Simulation summary

RPBE//r²SCAN+rVV10 gives the reaction Ni* + 2 Cl* → Ni vacancy + NiCl2(g) at a top Ni atom (originally bonded to 5 Cl) on NiCl2(10-14) (1.44 nm² cell) (remark: not checked against measurements) a desorption energy of the etching product of 1.39 eV.

Measurements on NbRh3 (Pm-3m) find a = 3.865 Å (L1_2). RPBE gives NbRh3 (Pm-3m) a unit cell dimension a of 3.9135 Å.

r²SCAN+rVV10//rev-vdW-DF2 gives PO adsorbed on Al/Rh-terminated RhAl(110) (remark: the same calculation in rev-vdW-DF2 missed its lab check) a formation energy relative to H2O(g), PH3(g) and H2(g) of -1.43 eV.

LAK + defect scattering theory predicts that Ru(Nb) in intermetallic Al3Nb (I4/mmm) (tetragonal D0_22-ordered, space group I4/mmm (No. 139)) (remark: not checked against measurements; only the initial slope, as a whole at.% may add far less) has an orientationally averaged specific residual resistivity (dilute limit) of 145 μΩ cm per at.%.

LAK on r²SCAN geometries predicts that an O atom (bonded to 1 In, 1 Ga and 2 Zn; 3.11 Å from the defect) at an O vacancy holding one H (charge +1; as H on metal; the missing O was bonded to 1 In, 1 Ga and 2 Zn; nearest metals Ga at 1.9 Å, Zn at 2.1 Å, Zn at 2.5 Å, In at 2.6 Å and Ga at 3.5 Å) in amorphous InGaZnO4 cooled from the melt at 3 K/ps (remark: such values missed their lab check; a learned potential made the glass) has a NQCC C_Q for ¹⁷O of 2.22 MHz.

r²SCAN+rVV10 gives MoCl5 adsorbed on a full inhibitor layer of trichloro(propyl)silane (bound by Si(nPr)Cl3 + H* → SiC3H7Cl2* + HCl; 2.7 per nm²), less one molecule per cell, on amorphous Al2O3 with 7.2 OH per nm² (1.11 nm² cell) (remark: one patch of a glass that a learned potential made; the slab has a lower form) a shortest Cl–H distance between the molecule and the surface (Cl in the molecule, H in the surface) of 2.31 Å, a shortest Mo–O distance between the molecule and the surface (Mo in the molecule, O in the surface) of 2.17 Å, a vertical distance of the precursor's Mo above the undisturbed layer's highest heavy atom of -1.7 Å and a Q_Bader(adsorbate) of -0.16 e.

r²SCAN molecular dynamics gives one impact of a neutral 5 eV F atom on pristine W(110) (perpendicular incidence, nominal impact point 0.1 Å from the topmost W, incidence axis 0.10 Å from W in the top layer and 1.48 Å from W 2.1 Å below that layer, Ts = 0 K, depth zero at the host's topmost atom and increasing into the bulk) (remark: the total energy wasn't well conserved; one trajectory, not a mean) a potential energy gain after 1.1 fs of -1.88 eV, a potential energy gain after 8.3 fs of -3.33 eV, a potential energy gain after 14.9 fs of -4.39 eV, a potential energy gain after 21.4 fs of 4.68 eV, a potential energy gain after 26.1 fs of -2.83 eV and a potential energy gain after 33.5 fs of -3.43 eV.

transition-state theory with Eckart tunneling on ωB97M-V//ωB97X-D3(BJ) predicts that the gas-phase oxidative addition Ru(Me-amd)2(CO) + H2O → RuH(Me-amd)2(OH)(CO) (Me-amd: N,N'-dimethylacetamidinate) (remark: this method missed its lab check on rates; part of the path wasn't followed, so the barrier may be higher; may be far slower at low pressure) has a log10 of the per-collision reaction probability at 100 °C in the high-pressure limit of -17.4, a log10 of the per-collision reaction probability at 200 °C in the high-pressure limit of -14.7, a log10 of the per-collision reaction probability at 300 °C in the high-pressure limit of -13.0 and a log10 of the per-collision reaction probability at 400 °C in the high-pressure limit of -11.7.

r²SCAN-D4//ωB97X-D3(BJ) predicts that gas-phase SiOCl2 fragmenting into SiOCl and atomic chlorine (remark: not checked against measurements) has a BDE(0 K) of 4.24 eV.

optB88-vdW//rev-vdW-DF2 gives CH3CH(CH3)CH2CH(CH3)CH3* → CH3CH(CH3)CH2C(CH3)CH3* + H* on Ru(10-15) (remark: the same calculation in rev-vdW-DF2 missed its lab check) a forward activation barrier from the adsorbed reactant of 0.65 eV and a transition-state energy referenced to the vapor-phase reactant of -0.47 eV.

ωB97M-V without VV10//ωB97X-D3(BJ) predicts that gaseous RhH2F (name: fluorodihydridorhodium) (remark: a species has a lower, rearranged form) has a magnitude of the dipole moment of 3.84 D.

transition-state theory on PBE0-D3(BJ) predicts that the gas-phase reaction Si2H6 + HF → SiH3F + SiH4 (remark: not checked against measurements; the barrier from the reactants' complex may be much higher) has a log10(k′/s⁻¹), with k′ the pseudo-first-order rate constant at 100 Pa co-reactant and 200 °C of -11.8, a log10(k′/s⁻¹), with k′ the pseudo-first-order rate constant at 100 Pa co-reactant and 300 °C of -9.1 and a log10(k′/s⁻¹), with k′ the pseudo-first-order rate constant at 100 Pa co-reactant and 400 °C of -7.2.